{"formula": "C_B(0,0) C_B(1,1) C_B(2,1) C_N(0,0) C_N(1,0) C_N(2,0) defect in hBN under (+2, 0)% strain", "xc": "Our DFT code (PBE)", "E_ZPL [eV]": 2.393, "Huang-Rhys coupling constant S": 1.12, "change in permanent dipole moment Δμ [D]": 1.90, "E(triplet) − E(ground state) [eV]": 2.05}
{"formula": "3C-SiC:NV⁻ (Ge+Ge cap, C back, strain (−2, −2, +0.5)%)", "xc": "VASP (PBE, k-mesh)", "E_ZPL [eV]": 0.9910, "radiative lifetime [ns]": 99.3, "Stark difference dipole along z [D]": 1.06}
{"formula": "3C-SiC:VV⁰ with side C/C/C and strain (%) = (+0.8, +0.8, 0)", "xc": "Our DFT code (r²SCAN)", "E_ZPL [eV]": 1.108, "Huang-Rhys coupling constant S": 4.76, "Stark difference dipole along z [D]": -14.4}
{"formula": "NV⁻ in diamond with back Si+Si+Si at (+2, +2, +2)% strain", "xc": "Our DFT code (PBE)", "E_ZPL [eV]": 1.131, "Huang-Rhys coupling constant S": 1.55, "Stark difference dipole along z [D]": 3.00}